First-principles data

LAK ΔSCF on r2SCAN geometries run on amorphous mixed oxide of indium, gallium and zinc in the atomic proportions 1:4:1, O atom (of a hydroxyl; neighbours Ga at 1.85 Å (which has 4 O), In at 2.11 Å (5 O); H at 1.020 Å; 1.02 Å from the defect) at interstitial H (charge +1; as a hydroxyl; nearest metals In at 2.4 Å, Ga at 2.5 Å, Ga at 2.6 Å, Ga at 2.8 Å and Ga at 3.0 Å) (remark: a learned potential made the glass; without the cell's charged background, about 0.2 eV higher per unit of positive charge) finished: core-level O 1s binding-energy shift (relative to its element's mean in the defect-free film) = 1.27 eV
r2SCAN ΔSCF on r2SCAN+rVV10 geometries run on Ir(111), with a quarter layer of O in fcc hollows (2×2), O atom (bonded to H, and to Ir of the surface) of intact adsorbed OH, coverage 0.98 per nm² (remark: not checked against measurements) finished: core-level O 1s binding-energy shift (relative to O bonded to 2 H in gaseous H2O, after adding the adsorbate-free surface's work function) = -4.76 eV, initial-state part of the O 1s shift (relative to O bonded to 2 H in gaseous H2O, after adding the adsorbate-free surface's work function) = 0.72 eV, final-state (screening) part of the O 1s shift (relative to O bonded to 2 H in gaseous H2O, after adding the adsorbate-free surface's work function) = -5.48 eV
PBEsol ΔSCF on r2SCAN geometries run on amorphous Al2O3 between W(110) electrodes, O atom (bonded to 2 Al at 1.81 Å and 1 W at 2.12 Å; 2.1 Å into the amorphous Al2O3 from the electrode's outer plane) in a stack (remark: atoms' shifts narrowly missed their lab check; one small model of the interface; the stack has a lower, rebuilt form; the shift's zero is unsure by a few tenths of an eV) finished: core-level O 1s binding-energy shift (relative to the mean line 3 to 5.5 Å from the metal in the amorphous Al2O3) = -1.36 eV, initial-state part of the O 1s shift (relative to the mean line 3 to 5.5 Å from the metal in the amorphous Al2O3) = -0.27 eV, final-state (screening) part of the O 1s shift (relative to the mean line 3 to 5.5 Å from the metal in the amorphous Al2O3) = -1.09 eV
LAK ΔSCF on r2SCAN geometries run on amorphous InGaZnO4, O atom (of a hydroxyl; neighbours Ga at 2.01 Å (which has 5 O), In at 2.18 Å (4 O); H at 0.986 Å; 0.99 Å from the defect) at interstitial H (charge -1; as a hydroxyl; nearest metals Zn at 2.3 Å, Ga at 2.3 Å, In at 2.6 Å, Ga at 2.7 Å and Ga at 3.2 Å) (remark: a learned potential made the glass; it may ionize in a larger cell; metals trap two of the electrons, and in HSE06 such forms are almost never as stable as charge +1; includes a lasting rearrangement of the glass; without the cell's charged background, about 0.2 eV higher per unit of positive charge) finished: core-level O 1s binding-energy shift (relative to its element's mean in the defect-free film) = 1.01 eV
PBEsol ΔSCF on r2SCAN geometries run on monoclinic ZrO2, point defect Al_Zr, charge -1, atom: O with 3 Zr at 2.06 to 2.12 Å, 2.8 Å from the defect (remark: such values missed their lab check) finished: core-level O 1s binding-energy shift (relative to the same site in the perfect crystal) = -0.74 eV, core-level O 1s binding-energy shift (relative to the mean over O's sites in the perfect crystal) = -0.52 eV
PBEsol ΔSCF on HSE06 geometries run on SiO2/Si(110), O atom (bonded to 2 Si at 1.58 to 1.80 Å with an angle of 132°; 0.0 Å from the defect's centre; 5.8 Å into the amorphous SiO2 from the interface) at an O dangling bond (backed by one Si) (charge -1; 5.8 Å into the amorphous SiO2 from the interface) in a stack (remark: atoms' shifts narrowly missed their lab check; one small model of the interface; atoms move off their sites) finished: core-level O 1s binding-energy shift (relative to the mean line inside the amorphous SiO2 without the defect) = -2.38 eV, initial-state part of the O 1s shift (relative to the mean line inside the amorphous SiO2 without the defect) = -2.19 eV, final-state (screening) part of the O 1s shift (relative to the mean line inside the amorphous SiO2 without the defect) = -0.19 eV
PBEsol ΔSCF on r2SCAN+rVV10 geometries run on α-cristobalite SiO2 (101) with a trimethylsiloxy grafting density of 2.4 nm⁻² and a surface OH density of 2.4 nm⁻², O atom (in CO2; bonded to C) of reacted CO2 (turned into C2H3O2 (with CH3 from the slab, on Si)), coverage 0.61 per nm² (remark: not checked against measurements; one of several forms of this termination; other products may be lower) finished: core-level O 1s binding-energy shift (relative to O bonded to C in gaseous CO2) = -4.32 eV
HSE06 ΔSCF on r2SCAN geometries run on wurtzite AlN (P63mc), O on N's site next to a vacancy of Al, charge -2, atom: O with 3 Al at 1.81 to 1.82 Å, part of the defect (remark: such values missed their lab check) finished: core-level O 1s binding-energy shift (relative to O on N's site at charge +1) = -2.52 eV